Simulation summary

According to r²SCAN, N2TiZn [R-3m, no. 166] has a shear modulus of 85 GPa and a Young's modulus of 227 GPa.
At the r²SCAN level, La4Zn2N [Fd-3m] shows a volume of 25.4 Å³/atom.
At the r²SCAN level, Sn7GeO16 [Immm] shows a binding energy of a hydrogen-like donor of 25.2 meV, an orbital radius of a hydrogen-like donor of 23.9 Å and a static permittivity that screens a point charge of 11.9.
According to B3LYP, cubic O3PbZr has a net magnetic moment of 0.00 μB/atom.